{"formula": "ZrO2", "sg": "P21/c", "case": "baddeleyite structure, a < b < c, β = 99°, (110)[001] shear, all other stress components relaxed", "xc": "DFT (r2SCAN)", "bond distance r_Zr–O (bond with the largest elongation, shear strain 12.2%) [Å]": 2.365, "bond distance r_Zr–O (bond with the largest elongation, shear strain 13.1%) [Å]": 2.387}